First-principles data

Formula  System  Method  Remark  (+4/+2) charge transition level above the VBM of amorphous In₂O₃ [eV]
Si_In + H near the interface of amorphous HfO₂ on amorphous In₂O₃  3.1 Å deep in a-In₂O₃, measured from interface 1  HSE06 hybrid DFT  one site in one model; the glass itself may hold the carrier; includes a wider rearrangement of the stack; this method missed its lab check  1.43